Calculated properties

CaAuZn2Si in I4mm
functional: optB88-vdW
cell volume per atom: 19 Å3/atom